First-principles data

Ru3CoTa2 in R-3m; vdW-DF-C09 (remark: doubtful: it includes the strain energy of another functional's geometry); energy of mixing from TaCo2 and TaRu2 in the Fd-3m structure: -10.57 meV/atom